## cubic BN, P at the N position
DFT-r2SCAN results
nearest-neighbour P–B distance, charge state +1: 1.75 Å
distance of the P atom from the lattice site, charge +1: 0.03 Å
nearest-neighbour P–B distance, charge state 0: 1.75 Å
distance of the P atom from the lattice site, charge 0: 0.00 Å

## OH-terminated amorphous SiO2 (4.1 OH nm⁻²), RuO4 adsorbed on a full inhibitor layer of butyltrihydroxysilane (bound by Si(nBu)(OH)3 + H* → SiC4H11O2* + H2O; 2.8 per nm²), less one molecule per cell,, cell footprint 1.45 nm², gas pressure set to 10 Pa
transition-state theory on r2SCAN+rVV10 results
remark: not checked against measurements; one patch of a glass that a learned potential made; the slab has a lower form; with estimated vibrations
log10 θeq of the intact molecule at 250 °C, neglecting reactions: -5.1

## β-ZrF4(100), reaction Zr* + 4 F* + 4 HCl(g) → Zr vacancy + ZrCl4(g) + 4 HF(g) at a top Zr atom (originally bonded to 6 F), 1.54 nm² cell
r2SCAN+rVV10 results
remark: this method missed its lab check on which materials etch
overall reaction energy per atom removed: 4.24 eV

## V2CAs in P63/mmc, r2SCAN structure
r2SCAN with spin–orbit coupling + Boltzmann transport with a constant relaxation time results
remark: the same calculation in r2SCAN missed its lab check on Hall coefficients for a constant mean free path
low-field Hall coefficient R0 for H ∥ a at T = 295 K: -1.96 ×10⁻¹⁰ m³/C
ordinary Hall resistivity per unit field ρH/B at 295 K for weak B along c (negative for electron-like conduction): -2.07 ×10⁻¹⁰ m³/C
ordinary ⟨RH⟩ (295 K, B → 0, orientation average): -2.00 ×10⁻¹⁰ m³/C

## 180° ferroelectric domain wall parallel to (100) in the polar orthorhombic (Pca2_1) phase of ZrO2, with the tetragonal pattern reversed and the polar layers in register, at +2% biaxial strain across the polar axis
DFT-PBEsol results
remark: not checked against measurements
domain wall energy: 312.7 mJ/m²
barrier for the whole wall to move one step with oxygen crossing the cation plane: 13.9 mJ/m²
change in P across the wall, with O moving through the cation plane: 139.0 μC/cm²

## TiAlN2 in I41/amd, Mn migration by the interstitial mechanism, an ordered alloy
DFT-r2SCAN results
manganese Bader net charge in the minimum-energy state: -0.17 e
μ(Mn) in the lowest-energy state: 1.58 μ_B
ground-state relaxation volume: 20.2 Å^3
shortest Mn–N interatomic distance in the most stable configuration: 1.84 Å
shortest Mn–Al interatomic distance in the most stable configuration: 2.13 Å
shortest Mn–Ti interatomic distance in the most stable configuration: 2.28 Å

## AlN with 8.33% cation-site Sc doping in the layered-hexagonal (h-BN-type) phase, layers held planar, in-plane lattice fixed to that of wurtzite (0001) at +1% biaxial strain, one Al44Sc4N48 special quasirandom structure
HSE06 on r2SCAN+rVV10 geometries results
remark: not checked against measurements
total energy difference with respect to the wurtzite-phase film: 301.8 meV per formula unit

## RuAl(110) surface carrying 23.9 adsorbed fluorine atoms per nm², with no adsorbates beforehand, 1.00 nm² surface cell
r2SCAN+rVV10 results
remark: a rebuilt layer, which a real surface needn't reach; r2SCAN+rVV10's magnetism here may be an artefact; this method missed its lab check on level shifts
work function (WF): 6.41 eV
change in surface work function compared with the surface before modification: 1.57 eV

## (32-51) twin boundary in TaN with the WC structure
RPBE results
remark: not checked against measurements
W_sep: 2.84 J m-2

## Cl-covered Si(001)-2×1, reaction AsH3(g) + Cl* → AsH2* + HCl(g) (exchange with a surface group; the two bonds swap partners) at a surface Si atom, 2.36 nm² cell
rev-vdW-DF2//r2SCAN+rVV10 results
remark: not checked against measurements; includes a rearrangement after desorption
desorption energy of the gaseous byproduct: -0.17 eV

## CuAl in C2/m, monoclinic, randomly distributed substitutional Al on Cu sites, c = 3.0/100 per lattice site, or 6% relative to Cu sites only
DFT-PBEsol results
D_calc: 5.30 g cm⁻³
ΔV/V0 vs. the defect-free crystal with equal site count (uncertainty ≥ 0.5 percentage points): 1.5 %

## freestanding (11-20)-oriented film of wurtzite AlN (P63mc, 7 cation layers thick), no adsorbates
one-shot HSE06 on r2SCAN+rVV10 orbitals and geometries results
remark: not checked against measurements; the k-mesh can miss a band edge
Eea relative to the bulk conduction-band edge (mean of both sides): 1.23 eV

## the gas-phase reaction VBr3 → VBr2 + Br
a collision-limit estimate on ωB97M(2)//PBE0-D3(BJ) results
remark: not checked against measurements; the program warned about an electronic state
common logarithm of an upper bound on the high-pressure-limit rate constant in s⁻¹ at 200 °C: -15.4
common logarithm of an upper bound on the high-pressure-limit rate constant in s⁻¹ at 300 °C: -10.0
common logarithm of an upper bound on the high-pressure-limit rate constant in s⁻¹ at 400 °C: -6.2

## 5-atom Ni cluster on the Al(111) surface, no reaction with the surface
r2SCAN+rVV10 results
remark: this method missed its lab check; rests on an intact structure that is metastable against reacting with the surface
energy of the heaped or upright form less the flat-lying form: 1.35 eV

## amorphous In-Ga-Zn oxide (In:Ga:Zn = 1:3:2), O atom (bonded to 1 In and 2 Ga; 3.81 Å from the defect) at an O vacancy holding one H (charge +1; as H on metal; the missing O was bonded to 1 In, 1 Ga and 1 Zn; nearest metals Zn at 1.8 Å, In at 2.2 Å, Ga at 2.7 Å, Zn at 3.3 Å and Zn at 3.7 Å)
HSE06 on r2SCAN geometries results
remark: such values missed their lab check; a learned potential made the glass
¹⁷O NMR quadrupolar coupling parameter C_Q: 6.29 MHz

## AlN (wurtzite), La content 16.7% of cation sites, (0001) thin film, +2% epitaxial strain, one Al40La8N48 SQS supercell, lowest unconstrained path found for ferroelectric switching of 48 f.u.
r2SCAN+rVV10 results
volume per cation at the transition state: 24.39 Å^3
c/a ratio at the transition state: 1.553
calculated VBM–CBM gap (at the transition state): 2.61 eV

## the gas-phase dissociative electron attachment e⁻ + Hdmpd → CH3C(CH)CH3⁻ + CH3CCH2, parent molecule: 2,4-dimethyl-1,3-pentadiene
r2SCAN-D4//ωB97X-D3(BJ) results
remark: not checked against measurements
thermodynamic energy threshold E_thr at 0 K: 3.81 eV

## AlMe3 adsorbed on bare Nb(110), coverage 0.81 per nm², intact
vdW-DF2 results
remark: at best metastable, as a reacted form is lower in r2SCAN+rVV10
shortest Al-Nb bond length between adsorbate and surface: 2.94 Å

## SiC in P6_3mc, hexagonal, single Shockley stacking fault (1SSF) (3,1) on the (0001) plane, 4H, Zhdanov symbol counted toward the Si-face, out-of-plane strain ε⊥ = +3% (tensile), enthalpy at the corresponding fixed stress, one fault per 52 Å
HSE06 on r2SCAN geometries results
remark: not checked against measurements; a shift away from the gap comes only from the repetition
calculated decrease in band gap: 0.127 eV
ΔE_VBM (E_VBM minus that of the perfect crystal): -0.003 eV
conduction band offset relative to the perfect crystal (positive upward): -0.130 eV

## amorphous oxide of In and Ga in the atomic ratio 1:5, Ga atom (neighbours O at 1.81, 1.85, 1.87 and 1.89 Å; nearest metal Ga at 3.10 Å; 4.29 Å from the defect) at an O vacancy (charge +1; the missing O was bonded to 4 Ga; nearest metals Ga at 1.9 Å, Ga at 2.1 Å, Ga at 2.4 Å, Ga at 2.4 Å and Ga at 3.2 Å)
HSE06 on r2SCAN geometries results
remark: not checked against measurements; a learned potential made the glass; this method's Ga and In couplings were 30 to 70% too small in two measured radicals; the isotropic part lacks core polarization; this form is never the stable one in HSE06
isotropic ⁶⁹Ga hyperfine interaction A_iso: 90.0 MHz
principal value of A(⁶⁹Ga) with the smallest magnitude: 87.0 MHz
intermediate-magnitude principal component of the gallium-69 hyperfine interaction: 87.0 MHz
principal value of A(⁶⁹Ga) with the largest magnitude: 97.0 MHz

## the gas-phase ion-pair formation e⁻ + HfCl3(NMe2) → HfCl3⁺ + NMe2⁻ + e⁻
r2SCAN-D4//ωB97X-D3(BJ) results
remark: not checked against measurements
thermodynamic energy threshold E_thr at 0 K: 11.40 eV

## amorphous InGaZnO4, O atom (bonded to 2 In, 1 Ga and 1 Zn; 3.41 Å from the defect) at interstitial H (charge +1; as a hydroxyl; nearest metals Zn at 2.4 Å, Ga at 2.5 Å, In at 2.8 Å, In at 2.9 Å and Zn at 2.9 Å)
DFT-r2SCAN results
remark: such values missed their lab check; a learned potential made the glass; includes a lasting rearrangement of the glass
¹⁷O NMR quadrupolar coupling parameter C_Q: 2.10 MHz
quadrupolar asymmetry parameter ηQ: 0.67

## Si–Si bond oxidation in Si(OH)3-SiH3 (Si cluster model) by aqueous HO2⁻, multistep oxidation in 1 M etchant with 4 extra explicit solvent waters
LC-ωPBE-D3(BJ)/SMD//B3LYP-D4 results
remark: this method missed its lab check
G_rel of the reactant complex (RC) at 25 °C, with the infinitely separated reactants set to zero: -15.1 kJ mol⁻¹
Gibbs energy of activation Δ‡G for TS1 measured from the isolated reactants (formation of the Si-O bond, 25 °C): 30.2 kJ mol⁻¹
free energy of the adduct intermediate relative to the isolated reactants at 25 °C: 6.5 kJ mol⁻¹
second transition-state free energy at 25 °C for silicon–oxygen bond formation with hydrogen transfer and cleavage of the Si–Si and O–O bonds, referenced to infinitely separated reactants: 54.7 kJ mol⁻¹
Gibbs free energy of the product complex relative to the separated reactants at 25 °C: -557.2 kJ mol⁻¹

## AlN (wurtzite), Sc content 33.3% of cation sites, (0001) thin film, +2% epitaxial strain, one Al32Sc16N48 SQS supercell, lowest unconstrained path found for ferroelectric switching of 48 f.u.
DFT (LDA) results
remark: not checked against measurements
ferroelectric switching barrier: 48.2 meV per formula unit

## the reaction CH2CH* → CH2C* + H* on Al-terminated Al3Ti(110)
rev-vdW-DF2 results
remark: not checked against measurements
ΔEr (each adsorbed species calculated separately): 0.01 eV

## gas-phase dissociative ionization e⁻ + SnMeF3 → SnF3 + CH3⁺ + 2 e⁻
PBE0-D3(BJ)//ωB97X-D3(BJ) results
remark: not checked against measurements
thermodynamic energy threshold E_thr at 0 K: 12.95 eV

## YAG (Y3Al5O12) in Ia-3d, C on Y's site
G0W0@r2SCAN + r2SCAN relaxation energies results
remark: the host's gap may be too narrow; not converged with the cell's size; not checked against measurements
ε(+/0) − Ev: 4.04 eV
ε(0/-) − Ev: 4.44 eV
ε(-/2-) − Ev: 5.83 eV

## gas-phase reaction Rh(allyl)(CO)2 → Rh(allyl)(CO) + CO
PBE0-D3(BJ) results
remark: not checked against measurements
bond dissociation enthalpy (BDE) at 298 K: 199.1 kJ mol⁻¹
molar reaction entropy Δ_rS_m at 298 K and 1 bar: 156 J/(mol K)

## the reaction CH3C(C)C(CH)CH3* → CH3C(C)CCH3* + CH* on Ru(0001)
RPBE//rev-vdW-DF2 results
forward barrier Ea,fwd, referenced to the adsorbed reactant: 0.83 eV

## N(CH3)3* → CH3N(CH2)CH3* + H* on the Al-terminated θ-CuAl2(001) surface
RPBE//rev-vdW-DF2 results
forward barrier Ea,fwd, referenced to the adsorbed reactant: 1.57 eV
transition-state energy referenced to the vapour-phase reactant: 1.36 eV

## splitting of chemisorbed MoOI4 into adsorbed MoI4 and an oxygen adatom on Si-terminated MoSi2(112) with the tetragonal structure
rev-vdW-DF2 results
remark: this method missed its lab check; an earlier saddle may be higher
transition-state energy referenced to the vapour-phase reactant: -3.83 eV

## electron-induced dipolar dissociation of gaseous VO2Cl into Cl⁻ and VO2⁺
ωB97M-V//ωB97X-D3(BJ) results
remark: not checked against measurements
thermodynamic energy threshold E_thr at 0 K: 9.29 eV